First-principles data

Task: estimate the r2SCAN meta-GGA result for NiPdO in #123 (remark: metallic, and in good metals electrons carry most of the heat).
Answer: Pugh ratio (K/G) 4.38, P-wave velocity VP 5.03 km s⁻¹, shear sound velocity 2.11 km s⁻¹, average sound velocity 2.38 km s⁻¹, Debye temperature 314 K and minimum lattice thermal conductivity κ_min 1.0 W/mK